First-principles data

When Hf3ZrCo4 (R-3m) is calculated with r²SCAN, the Hf 5d projected DOS at the Fermi level (states/eV per Hf atom) is 0.46, the Zr 4d projected DOS at the Fermi level (states/eV per Zr atom) is 0.55 and the Co 3d projected DOS at the Fermi level (states/eV per Co atom) is 0.15.